At the DFT (r2SCAN) level, Sm-type Gd shows a magnetization M of 0.00 μB/atom. Experiment gives Gd (α) a saturation moment per atom of 7.63 μB (near 0 K).
At the DFT (r2SCAN) level, tetragonal LaPd2Si2 (I4/mmm) shows a density ρ of 7.40 g/cm^3, a signed distance to the hull of all other phases (positive above) of -44 meV/atom, a cohesive energy (E_coh) of 5.25 eV per atom and a total DOS at the Fermi energy of 0.46 per eV per atom.
According to DFT (r2SCAN), orthorhombic NaAgGe (Pnma) has a density ρ of 5.46 g/cm^3, a signed distance to the hull of all other phases (positive above) of 111 meV/atom, a cohesive energy (E_coh) of 2.64 eV per atom and a total DOS at the Fermi energy of 0.28 per eV per atom.
At the r2SCAN+rVV10 level, hexagonal NiCd2In (P6_3/mmc) shows a V/N of 18.4 Å^3/atom.
At the DFT (r2SCAN) level, As2TeSe2 (P21/c) shows a density ρ of 4.88 g/cm^3, a signed distance to the hull of all other phases (positive above) of -3 meV/atom and a cohesive energy (E_coh) of 2.71 eV per atom.
According to RPBE, a (10-11)-oriented hexagonal HfTi2 surface (P6/mmm) has a DFT-RPBE adsorption energy E_ads of O of -3.088 eV.
At the DFT (r2SCAN) level, monoclinic Rb2InGe4As7 (Cm) shows a density ρ of 4.32 g/cm^3, a signed distance to the hull of all other phases (positive above) of 134 meV/atom, a cohesive energy (E_coh) of 2.99 eV per atom and a total DOS at the Fermi energy of 0.12 per eV per atom.
At the r2SCAN+rVV10 level, TmNb2Al4 (I4/mmm) shows a shear modulus G of 84 GPa and an elastic modulus (E) of 205 GPa.
At the DFT (r2SCAN) level, a (10-1)-oriented monoclinic SrCaMgTeO6 surface (Pc) shows a surface energy σ of 1.44 J/m².
At the DFT (r2SCAN) level, orthorhombic Tb2Ni2Cd (Cmmm) (remark: 4f moments left out) shows a magnetization M of 0.00 μB/atom.
At the r2SCAN, for its lowest face level, hexagonal V2SiC (P6_3/mmc) shows a γ_s of 2.05 J/m² and a work function of 4.10 eV.
At the r2SCAN+U level, rhombohedral Ba7Mg2Mn3V2O20 (R-3m) shows a magnetization M of 0.00 μB/atom.
At the DFT (r2SCAN) level, a (112)-oriented tetragonal CaSc2Rh4Ge3 surface (P-4m2) shows a work function of 4.06 eV.
According to DFT (r2SCAN), orthorhombic ordered Zr0.75Ti0.25C (Cmmm) has a shear modulus G of 173 GPa and an elastic modulus (E) of 416 GPa.
According to r2SCAN+rVV10, Li2ZrBr6 (P-31m) has a formation energy of -1.67 eV per atom.
At the RPBE level, a (100)-oriented orthorhombic Fe5Co6Al surface (Immm) shows a surface energy σ of 2.10 J/m².
According to DFT (r2SCAN), cubic Ba2CaTeO6 (Fm-3m) has a magnetization M of 0.00 μB/atom.
According to r2SCAN+rVV10, orthorhombic Zr2CuGe4 (Cmcm) has a formation energy of -0.59 eV per atom.
At the hybrid DFT (HSE06) level, rhombohedral Sr3Ga2O6 (R-3c) shows a formation energy of -2.48 eV per atom.
According to DFT-LDA, orthorhombic Hf3Ni4Ge4 (Immm) has a V/N of 14.1 Å^3/atom.
According to DFT (r2SCAN), a (11-20)-oriented rhombohedral Mg17Zn9NiO27 surface (R3m) has a surface energy σ of 2.17 J/m².
According to DFT (r2SCAN), a (110)-oriented monoclinic Cu2GeTe3 surface (Cc) has a surface energy σ of 0.39 J/m².
At the r2SCAN+rVV10 level, the (010) surface plane of sanmartinite (ZnWO4) shows an electron affinity (semilocal DFT) of 3.98 eV and a semilocal ionisation potential IP = E_vac − E_V of 7.36 eV.
According to DFT (r2SCAN), rhombohedral Ti2Al4C5 (R-3m) (rich: C) has an E_surf for the lowest-energy termination of the most easily formed face in the C-rich limit of 1.12 J/m² and a C-rich-limit work function ϕ of the energetically favoured termination of the easiest-to-form face of 3.88 eV.